Au3Sb4Y3 [I-43d] by r2SCAN meta-GGA → 4d-projected electron count per Y site in the occupied bands 2.1, barycentre of the filled part of the Y 4d band referenced to the valence band edge E_v -2.56 eV, 5d-projected electron count per Au site in the occupied bands 9.6, barycentre of the filled part of the Au 5d band referenced to the valence band edge E_v -5.22 eV, 5s-projected electron count per Sb site in the occupied bands 1.6, barycentre of the filled part of the Sb 5s band referenced to the valence band edge E_v -9.22 eV
NbRuV2 [P4/mmm] by r2SCAN meta-GGA → 4d-projected electron count per Nb site in the occupied bands 4.5, mean energy of the filled niobium 4d states measured from the Fermi level -2.20 eV, 3d-projected electron count per V site in the occupied bands 3.8, mean energy of the filled vanadium 3d states measured from the Fermi level -1.90 eV, 4d-projected electron count per Ru site in the occupied bands 7.3, mean energy of the filled ruthenium 4d states measured from the Fermi level -3.06 eV
LaS4ScY2 [P2/m] by r2SCAN meta-GGA → 5d-projected electron count per La site in the occupied bands 2.3, 4f-projected electron count per La site in the occupied bands 0.2, mean energy of the filled lanthanum 4f states measured from the Fermi level -2.64 eV, 4d-projected electron count per Y site in the occupied bands 2.1, 3d-projected electron count per Sc site in the occupied bands 1.9, mean energy of the filled scandium 3d states measured from the Fermi level -2.96 eV
LaPd2Cu3 [P6/mmm] by r2SCAN meta-GGA → 3d-projected electron count per Cu site in the occupied bands 9.7, mean energy of the filled copper 3d states measured from the Fermi level -2.94 eV
Al5Ir6Sc [Immm] by r2SCAN meta-GGA → 3d-projected electron count per Sc site in the occupied bands 2.0, mean energy of the filled scandium 3d states measured from the Fermi level -4.02 eV, 5d-projected electron count per Ir site in the occupied bands 8.2, mean energy of the filled iridium 5d states measured from the Fermi level -4.01 eV, 3p-projected electron count per Al site in the occupied bands 2.2, mean energy of the filled aluminum 3p states measured from the Fermi level -5.38 eV
ClRhSe [P3m1] by r2SCAN+rVV10 → 4d-projected electron count per Rh site in the occupied bands 7.9, barycentre of the filled part of the Rh 4d band referenced to the valence band edge E_v -2.19 eV, 4p-projected electron count per Se site in the occupied bands 4.1, barycentre of the filled part of the Se 4p band referenced to the valence band edge E_v -3.32 eV, 3p-projected electron count per Cl site in the occupied bands 5.4, barycentre of the filled part of the Cl 3p band referenced to the valence band edge E_v -3.80 eV
Ca3Ga7Pd2 [R-3m] by r2SCAN meta-GGA → 4d-projected electron count per Pd site in the occupied bands 9.4, mean energy of the filled palladium 4d states measured from the Fermi level -3.31 eV, 4s-projected electron count per Ga site in the occupied bands 1.2, mean energy of the filled gallium 4s states measured from the Fermi level -6.39 eV, 4p-projected electron count per Ga site in the occupied bands 2.4, mean energy of the filled gallium 4p states measured from the Fermi level -3.14 eV
Au6CaY [C2/m] by r2SCAN meta-GGA → 4d-projected electron count per Y site in the occupied bands 2.2, mean energy of the filled yttrium 4d states measured from the Fermi level -3.33 eV, 5d-projected electron count per Au site in the occupied bands 9.7, mean energy of the filled gold 5d states measured from the Fermi level -4.50 eV
Fe3IrPt2 [P4/mmm] by r2SCAN meta-GGA → 3d-projected electron count per Fe site in the occupied bands 6.5, mean energy of the filled iron 3d states measured from the Fermi level -3.79 eV, 5d-projected electron count per Ir site in the occupied bands 8.1, mean energy of the filled iridium 5d states measured from the Fermi level -3.51 eV, 5d-projected electron count per Pt site in the occupied bands 9.0, mean energy of the filled platinum 5d states measured from the Fermi level -4.08 eV
AgAl4Ga3La2 [P-4m2] by r2SCAN meta-GGA → 4s-projected electron count per Ga site in the occupied bands 1.0, mean energy of the filled gallium 4s states measured from the Fermi level -7.29 eV, 4p-projected electron count per Ga site in the occupied bands 2.3, mean energy of the filled gallium 4p states measured from the Fermi level -3.34 eV, 3p-projected electron count per Al site in the occupied bands 2.0, mean energy of the filled aluminum 3p states measured from the Fermi level -3.57 eV
HgO14P4V2 [P-1] by r2SCAN+U → 5d-projected electron count per Hg site in the occupied bands 9.8, barycentre of the filled part of the Hg 5d band referenced to the valence band edge E_v -6.99 eV, 3d-projected electron count per V site in the occupied bands 3.0, barycentre of the filled part of the V 3d band referenced to the valence band edge E_v -2.47 eV, 3p-projected electron count per P site in the occupied bands 1.1, barycentre of the filled part of the P 3p band referenced to the valence band edge E_v -7.17 eV
Au2PoS [Cm] by r2SCAN+rVV10 → 5d-projected electron count per Au site in the occupied bands 9.5, mean energy of the filled gold 5d states measured from the Fermi level -4.17 eV, 6p-projected electron count per Po site in the occupied bands 4.0, mean energy of the filled polonium 6p states measured from the Fermi level -3.42 eV, 3p-projected electron count per S site in the occupied bands 4.7, mean energy of the filled sulfur 3p states measured from the Fermi level -3.68 eV